{"formula": "FeCoNi4", "sg": "C2/m", "xc": "PBEsol", "calculated VBM–CBM gap [eV]": 0.00}